{"formula": "Cu_6 cluster on a 1T-SnS2 monolayer", "case": "lowest form found, unreacted with the surface", "xc": "PBEsol", "remark": "the same calculation in r2SCAN+rVV10 missed its lab check; a larger cell may hold a lower, longer shape; rests on an intact structure that is metastable against reacting with the surface", "energy gain per atom on clustering of isolated adatoms (positive if clustering is favourable) [eV]": -0.28, "reaction energy for cluster(N) → cluster(N−1) + isolated adatom, all adsorbed [eV]": -0.16, "formation energy per atom with respect to bulk metal [eV]": 1.00, "cohesive energy per atom of the adsorbed cluster, including its bonding to the surface, vs. free atoms (positive = bound) [eV]": 3.08, "splitting energy into 4-atom + 2-atom adsorbed clusters [eV]": 0.42}
{"formula": "an extra Cl atom in amorphous TaN", "case": "in one cell, at the highest saddle of the easiest endless path, with nearby atoms Ta 2.29, Ta 2.32, N 2.46, N 2.50, N 2.58, Ta 2.63 Å away, without zero-point energy", "xc": "RPBE on rescaled r²SCAN geometries", "remark": "not checked against measurements; an unconverged hop may be higher; for H in metallic glasses such barriers are mostly above the measured ones; a learned potential made the glass", "permeation activation energy (per atom, referenced to gas-phase Cl2) [eV]": 4.29, "activation energy for diffusion [eV]": 4.68}
{"formula": "bixbyite In2O3", "case": "gallium incorporated on the indium sublattice, charge 0, on the In site with 6 O at 2.18 Å, atom: O with 1 Ga at 2.05 Å and 3 In at 2.15 to 2.23 Å, 2.0 Å from the defect", "xc": "HSE06 ΔSCF on r²SCAN geometries", "remark": "such values missed their lab check", "EB(O 1s) − EB(O 1s, perfect crystal) [eV]": -0.07}
{"formula": "4H-SiC (P63mc) doped with boron to 1.0×10²¹ cm⁻³ (2.08% of the carbon sites)", "case": "periodic array of neutral dopants, site beside 4 Si (quasi-cubic), at the undoped r2SCAN lattice, site symmetry 3m, no spin-orbit coupling", "xc": "TASK on r²SCAN geometries", "remark": "the same calculation in HSE06 missed its lab check; another form is close in energy, and other methods may prefer it", "calculated ΔEg (undoped host, same hole density, jellium background) [eV]": 0.027, "hole effective mass from the plasma frequency (undoped host in jellium, same p) [m_0]": 1.02, "unscreened plasma energy of the undoped host at the same hole concentration with a jellium background [eV]": 1.16}
{"formula": "amorphous SiO2 surface with an OH density of 4.1 nm⁻²", "case": "reaction [C5H7O2]* + MoO2Cl2 → Cl* + [C5H7O2]MoO2Cl* at a full inhibitor layer of acetylacetone (enol) (bound by Hacac → C5H7O2* + H*; 0.7 per nm²), 1.45 nm² cell, gas at 10 Pa", "xc": "transition-state theory on ωB97M-V//r²SCAN+rVV10", "remark": "not checked against measurements; one patch of a glass that a learned potential made; the slab has a lower form; with estimated vibrations", "log10 of the rate constant from the adsorbed state in s⁻¹ at 400 °C": 1.2}
{"formula": "the gas-phase insertion Ta(CH3)3Cl2 + SiH2 → Ta(SiH2CH3)(CH3)2Cl2", "xc": "PBE0-D3(BJ)//ωB97X-D3(BJ)", "remark": "the same calculation in ωB97M-V missed its lab check on activation energies; a lower saddle may exist", "singlet TS enthalpy relative to isolated reactants (T = 298 K) [kJ/mol]": 5.3}
{"formula": "boron segregated at the Mo(110)∥N-terminated wz-AlN(000-1) coincidence interface", "case": "most stable interstitial site, one solute atom per 0.84 nm², matched at 6:5 surface cells, rotated by 19.5°, AlN strained by 1.4% and -0.6%", "xc": "r2SCAN", "remark": "not checked against measurements; an idealized interface, with no sites tried inside the AlN", "solute binding energy relative to an interstitial site in bulk Mo, negative if bound [eV]": -1.43}
{"formula": "H-occupied O vacancy in amorphous In-Ga oxide with In:Ga = 1:1", "case": "charge +1, with H bonded to In at 1.82 Å, In at 2.10 Å, and 2.61 Å from the nearest O", "xc": "r2SCAN", "remark": "a learned potential made the glass; this method's wavenumbers just missed their lab check", "frequency of the highest harmonic H mode [cm^-1]": 1477, "net atomic charge of H from Bader analysis [e]": -0.45}
{"formula": "alpha-Al2O3", "sg": "R-3c, rhombohedral", "case": "tin incorporated on the aluminum sublattice, in its lowest form at each charge", "xc": "DD-r²SCAN", "remark": "not checked against measurements", "minimum principal component of the elastic dipole tensor, charge state -1, Fermi level at the valence band maximum (positive for expansion) [eV]": 12.9, "intermediate principal value of the force dipole tensor (elastic dipole, positive for dilation of the crystal) in the -1 charge state, EF at the valence band top [eV]": 37.0, "largest principal elastic dipole component, q = -1, Fermi level referenced to and set at the VBM (positive sign for lattice dilation) [eV]": 37.0}
{"formula": "gas-phase dissociative electron attachment e⁻ + TeH(NMe2) → Te(NMe2) + H⁻", "xc": "PBE0-D3(BJ)//ωB97X-D3(BJ)", "remark": "not checked against measurements", "thermochemical reaction threshold ΔE(0 K) [eV]": 1.83}
{"formula": "OSiO* → SiO* + O* on the Si-terminated C54-TiSi2(111) surface", "xc": "RPBE//rev-vdW-DF2", "remark": "the surface itself rearranges", "intrinsic activation energy of the surface step, from the adsorbed reactant [eV]": 0.63}
{"formula": "Ge-Ge bond cleavage in Ge(GeH3)(OH)2-GeH3 (a cluster model of germanium) by HF2⁻ in aqueous solution", "case": "3 further explicit waters, etchant at 1 mol/L, associative path", "xc": "LC-ωPBE-D3(BJ)/SMD//B3LYP-D4", "remark": "this method missed its lab check", "G_rel of the reactant complex (RC) at 25 °C, with the infinitely separated reactants set to zero [kJ/mol]": 18.4, "G(TS1) − G(separated reactants) for Ge–F formation at 25 °C [kJ/mol]": 55.0, "relative Gibbs energy of the intermediate adduct (25 °C, separated reactants taken as zero) [kJ/mol]": 49.3, "G_rel(TS2) for Ge-Ge scission and H transfer (T = 25 °C, isolated reactants = 0) [kJ/mol]": 153.5, "Gibbs free energy of the product complex relative to the separated reactants at 25 °C [kJ/mol]": 1.4}
{"formula": "F_O in amorphous In-Ga-Zn-O (In:Ga:Zn = 1:4:1)", "case": "at an O site originally bonded to Ga at 1.83 Å, Ga at 1.87 Å, Ga at 1.97 Å, Fermi level at the conduction band minimum, against ½F2 and ½O2", "xc": "HISS", "remark": "a learned potential made the glass; not checked against measurements; one site in one model", "E_f (q = +1) [eV]": 0.35}
{"formula": "h-BN", "sg": "P63/mmc", "case": "vacancy of B, at the measured lattice, charge -1, spin 1, about D3h symmetry, nucleus: N with 2 B at 1.40 Å, with the most spin, mean of 3 alike", "xc": "DD-PBE0 on HSE06 geometries", "¹⁴N isotropic hyperfine coupling constant [MHz]": 56.0, "b(¹⁴N) in A∥ = a + 2b [MHz]": 14.7, "¹⁴N quadrupole coupling constant e²qQ/h [MHz]": 2.12, "N↑ − N↓ in the atom's Voronoi cell [electrons]": 0.593}
{"formula": "the aqueous cleavage of the Si-O bond of SiF3-OSi(OH)F2 (a cluster model of SiO2) by HF with H3O⁺", "case": "3 further explicit waters, etchant at 1 mol/L, its parts already together, associative path", "xc": "ωB97M-V/SMD//B3LYP-D4", "remark": "this method missed its lab check", "Gibbs free energy of the product complex relative to the separated reactants at 25 °C [kJ/mol]": 30.0}
{"formula": "gaseous ReBr3⁺", "case": "quartet, cation of: rhenium tribromide", "xc": "ωB97X-D3(BJ)", "harmonic frequency ω_1 (of 6 modes, lowest first) [cm^-1]": 47, "harmonic frequency ω_2 (of 6 modes, lowest first) [cm^-1]": 75, "harmonic frequency ω_3 (of 6 modes, lowest first) [cm^-1]": 76, "harmonic frequency ω_4 (of 6 modes, lowest first) [cm^-1]": 292, "harmonic frequency ω_5 (of 6 modes, lowest first) [cm^-1]": 356, "harmonic frequency ω_6 (of 6 modes, lowest first) [cm^-1]": 356}